Computed values

- monoclinic HfO2, C–F defect pair (C_O–F_O): HSE metastable E(0/1+) - E_VBM 2.73 eV, metastable E_CBM - E(0/1+) 2.96 eV, metastable E(1−/0) - E_VBM 2.54 eV, metastable E_CBM - E(1−/0) 3.15 eV